First-principles data

Crystal, Space group, System, Functional, Remark, Result
ferroelectric orthorhombic HfO2, -, "Al replacing Hf (Al(Hf)), with the pure elements as reservoirs", r2SCAN with HSE06 band edges, not checked against measurements, ΔHf (EF = E_VBM + Eg/2) 3.30 eV; most stable charge state with the Fermi level at midgap -1 e
ordered Hf0.5Zr0.5O2, "P-1, triclinic", "Mg replacing Hf (Mg(Hf)), an ordered alloy, with the pure elements as reservoirs", r2SCAN with HSE06 band edges, not checked against measurements, ΔHf (EF = E_VBM + Eg/2) 4.65 eV; most stable charge state with the Fermi level at midgap -2 e
γ-InSe, R3m, "O on Se's site, on the 3a site with 3 In neighbours at a mean 2.65 Å, with the pure elements as reservoirs", HSE06, not checked against measurements, ΔHf (EF = E_VBM + Eg/2) -0.75 eV; most stable charge state with the Fermi level at midgap 0.00 e; formation energy at the VBM for charge state 0 -0.75 eV
cristobalite-like GeSe2, "I-42d, tetragonal", "interstitial F (F(i)), with the pure elements as reservoirs", r2SCAN+rVV10 with HSE06 band edges, a lower state may be missing; not checked against measurements, ΔHf (EF = E_VBM + Eg/2) -1.84 eV; most stable charge state with the Fermi level at midgap -1 e
polar orthorhombic ZrO2, -, "Ru replacing Zr (Ru(Zr)), with the pure elements as reservoirs", HSE06, a hybrid suits this metal reservoir poorly; not checked against measurements, ΔHf (EF = E_VBM + Eg/2) 8.76 eV; most stable charge state with the Fermi level at midgap -1 e; formation energy at the VBM for charge state +3 5.86 eV; formation energy at the VBM for charge state +2 6.00 eV; formation energy at the VBM for charge state +1 6.82 eV; formation energy at the VBM for charge state 0 8.80 eV
ZnTe, -, "Cu replacing Zn (Cu(Zn)), with the pure elements as reservoirs", rev-vdW-DF2 with HSE06 band edges, not checked against measurements, ΔHf (EF = E_VBM + Eg/2) 0.58 eV; most stable charge state with the Fermi level at midgap -1 e
BN, "F-43m, cubic", "Ti replacing B (Ti(B)), with the pure elements as reservoirs", HSE06, a hybrid suits this metal reservoir poorly; not checked against measurements, ΔHf (EF = E_VBM + Eg/2) 5.53 eV; most stable charge state with the Fermi level at midgap 1 e; formation energy at the VBM for charge state +1 2.63 eV; formation energy at the VBM for charge state 0 5.88 eV; formation energy at the VBM for charge state -1 11.31 eV
rutile GeO2, P42/mnm, "H on O's site, with the pure elements as reservoirs", r2SCAN with HSE06 band edges, not checked against measurements, ΔHf (EF = E_VBM + Eg/2) 3.37 eV; most stable charge state with the Fermi level at midgap 1 e
zinc-blende Ge0.5Si0.5, "F-43m, cubic", "K replacing Si (K(Si)), with the pure elements as reservoirs", rev-vdW-DF2 with HSE06 band edges, not converged with the cell's size; not checked against measurements, ΔHf (EF = E_VBM + Eg/2) 3.32 eV; most stable charge state with the Fermi level at midgap 0.00 e
GaSb, -, "interstitial Cl (Cl(i)), with the pure elements as reservoirs", r2SCAN+rVV10 with HSE06 band edges, an unsure finite-size correction; a lower state may be missing; not converged with the cell's size; not checked against measurements, ΔHf (EF = E_VBM + Eg/2) 0.79 eV; most stable charge state with the Fermi level at midgap 1 e
InAl7N8, Cm, "interstitial Ag, an ordered alloy, with the pure elements as reservoirs", HSE06, a lower state may be missing; not checked against measurements, ΔHf (EF = E_VBM + Eg/2) 5.92 eV; most stable charge state with the Fermi level at midgap 1 e; formation energy at the VBM for charge state +2 3.37 eV; formation energy at the VBM for charge state +1 3.65 eV; formation energy at the VBM for charge state -1 12.60 eV
beta-MoSi2, -, "N replacing Si (N(Si)), with the pure elements as reservoirs", rev-vdW-DF2 with HSE06 band edges, an unsure finite-size correction; not checked against measurements, ΔHf (EF = E_VBM + Eg/2) 1.81 eV; most stable charge state with the Fermi level at midgap -5 e